Simulation summary

When the bound P–vacancy pair, with the vacancy on the V site, in VSi₂ (space group P6₂22, no. 180) is calculated with RPBE on rescaled r2SCAN geometries (remark: not checked against measurements), the log₁₀(N_vac/N_host) for a trapped P fraction of 0.5 at T = 100 °C is -40.3, the log₁₀(N_vac/N_host) for a trapped P fraction of 0.5 at T = 400 °C is -22.8 and the log₁₀(N_vac/N_host) for a trapped P fraction of 0.5 at T = 800 °C is -14.7.